First-principles data

PBEsol+DMFT run on Co4IrTi in F-43m, -1.2% uniaxial strain along [001] finished: theoretical band gap = 0.0 eV
DFT-r2SCAN run on Ga7Ti in Fm-3m, on the lattice of TiAl7 finished: density of states within about 0.2 eV of the Fermi level = 0.476 states/eV per atom
DFT-r2SCAN run on TaPt2Pd in Pmmn, +1.6% biaxial strain in the (001) plane, other dimensions held finished: density of states within about 0.2 eV of the Fermi level = 0.427 states/eV per atom, energy relative to the unstrained cell = 14.43 meV/atom, mean in-plane stress, positive in tension = 8.871 GPa
GFN1-xTB (tight binding) run on Mo2SSe3 in P3m1, -3% biaxial strain in the (0001) plane (remark: doubtful: it relaxed to a cell whose proportions differ from the given one's by over 8%) finished: energy relative to the unstrained cell = 18.82 meV/atom, mean in-plane stress, positive in tension = -5.354 GPa